Computed values

- SnNbS2 (P63/mmc), r2SCAN-relaxed structure: LAK Sharvin conductance per unit area through the (0001) plane 0.0974 ×10¹⁵ S/m², Sharvin conductance per unit area through the (10-10) plane 0.409 ×10¹⁵ S/m², Sharvin conductance per unit area through the (11-20) plane 0.391 ×10¹⁵ S/m², Sharvin conductance per unit area through the (10-11) plane 0.407 ×10¹⁵ S/m²
- KCu4S3 (P4/mmm), r2SCAN-relaxed structure: r2SCAN meta-GGA Sharvin conductance per unit area through the (001) plane 0.102 ×10¹⁵ S/m², Sharvin conductance per unit area through the (100) plane 0.313 ×10¹⁵ S/m², Sharvin conductance per unit area through the (110) plane 0.290 ×10¹⁵ S/m², Sharvin conductance per unit area through the (101) plane 0.298 ×10¹⁵ S/m², Sharvin conductance per unit area through the (111) plane 0.283 ×10¹⁵ S/m²